{"formula": "pristine (0001) facet of β-phase Si3N4", "case": "C atom (in C6H18N3Si; bonded to 2 H and N, and to Si of the surface) of reacted SiH(NMe2)3 (split into C6H18N3Si (on N and Si) and H (on N)), areal coverage of 0.67 per square nanometer", "xc": "r²SCAN ΔSCF on r²SCAN+rVV10 geometries", "remark": "not checked against measurements; the surface is metastable, as it has a lower form; other products may be lower", "ΔBE(C 1s) vs. C bonded to 3 H and N in SiH(NMe2)3(g) [eV]": -0.83, "initial-state contribution to the C 1s core-level shift relative to C bonded to 3 H and N in gas-phase SiH(NMe2)3 [eV]": 0.83, "final-state effect in the C 1s core-level binding energy shift with respect to C coordinated to 3 H and N in gas-phase 3DMAS [eV]": -1.66}
{"formula": "H-covered Ru(0001) (θ = 1 ML, fcc sites)", "case": "C atom (in C8H25N4Ti, which has no bond to the surface; bonded to 3 H and N; one of 8 alike) of reacted Ti(NMe2)4 (turned into C8H25N4Ti (with H from the slab, with no bond to the surface)), areal coverage of 0.99 per square nanometer", "xc": "r²SCAN ΔSCF on r²SCAN+rVV10 geometries", "remark": "not checked against measurements; other products may be lower; the hole is probably overscreened in this small cell; a charge-transfer final state, so the main line may lie higher", "core-level C 1s binding-energy shift (relative to C bonded to 3 H and N in gaseous Ti(NMe2)4, a mean over 8 such atoms, after adding the adsorbate-free surface's work function) [eV]": 1.03, "final-state (screening) part of the C 1s shift (relative to C bonded to 3 H and N in gaseous Ti(NMe2)4, a mean over 8 such atoms, after adding the adsorbate-free surface's work function) [eV]": -1.54}
{"formula": "fluorine-terminated m-HfO2(001) with a bridging F density of 7.6 nm⁻²", "case": "C atom (bonded to 3 H and Si; one of 3 alike) of intact adsorbed SiMe3Cl, areal coverage of 0.95 per square nanometer", "xc": "r²SCAN ΔSCF on r²SCAN+rVV10 geometries", "remark": "not checked against measurements; one of several forms of this termination; the surface is metastable, as it has a lower form; at best metastable, as a reacted form is lower", "ΔEB(C 1s) relative to C bound to one Si and 3 H in gaseous (CH3)3SiCl [eV]": -0.18, "initial-state effect on the C 1s CLBE shift, referenced to C bonded to 3 H and Si in SiMe3Cl vapor [eV]": 0.89, "ΔEFS(C 1s) relative to C bonded to 3 H and Si in gaseous SiMe3Cl [eV]": -1.07}
{"formula": "silylated SiO2 (α-cristobalite, (101) face) with 2.4 –OSi(CH₃)₃ and 2.4 residual OH per nm²", "case": "C atom (in a molecule with no bond to the surface; bonded to 3 H and S) of intact adsorbed MeSO3H, areal coverage of 0.61 per square nanometer", "xc": "PBEsol ΔSCF on r²SCAN+rVV10 geometries", "remark": "not checked against measurements; one of several forms of this termination", "C 1s core-level shift (CLS) referenced to C with 3 H and one S as bonded neighbors in the free methanesulfonic acid molecule [eV]": -1.28}
{"formula": "hydroxylated α-Al2O3(1-102), with 4.1 terminal OH and 4.1 bridging OH per nm²", "case": "C atom (bonded to 2 H, O and C) of intact adsorbed EtOH, coverage 0.82 per nm²", "xc": "r²SCAN ΔSCF on r²SCAN+rVV10 geometries", "remark": "not checked against measurements", "C 1s core-level shift (CLS) vs. gas-phase EtOH C bonded to 2 H, O and C [eV]": -0.54, "initial-state part of the C 1s shift (relative to C bonded to 2 H, O and C in gaseous EtOH) [eV]": 0.63, "final-state (screening) part of the C 1s shift (relative to C bonded to 2 H, O and C in gaseous EtOH) [eV]": -1.17}
{"formula": "hydroxylated monoclinic ZrO2(-111), with 4.5 bridging OH per nm²", "case": "C atom (bonded to 3 H and C) of intact adsorbed EtCOOH, coverage 0.75 per nm²", "xc": "PBEsol ΔSCF on r²SCAN+rVV10 geometries", "remark": "not checked against measurements; at best metastable, as a reacted form is lower; a bond of the surface opens", "ΔBE(C 1s) relative to the C bonded to 3 H and C in gaseous propanoic acid [eV]": -1.07}